Within PET-MAD-S 1.6 (machine-learned potential), ordered AlP0.25As0.75 (Pmm2) (+3% biaxial strain in the (001) plane, other dimensions held) is found to have an E_strained − E_unstrained of 18.90 meV atom⁻¹ and an avg. in-plane stress (+ = tension) of 4.279 GPa.

MnTi2O4 (Fd-3m) (+1% uniaxial strain along [110]) was studied in BLYP, where its magnetic moment equals 0.5 μB/atom.

niobium metal was studied in GFN1-xTB (tight binding), where its polycrystalline longitudinal sound velocity equals 4.265 km/s, its vt (polycrystal) equals 2.109 km/s and its elastic-constant Debye temperature TD equals 263.7 K. In experiments on it, the longitudinal speed of sound is 4.92 km/s (polycrystal, 293 K), the transverse speed of sound is 2092 m/s (293 K) and the Debye temperature is 275 K (bcc, calorimetric, approximate).

Within MS2, CuCo6 (Cmcm) is found to have a magnetic moment of 1.5 μB/atom.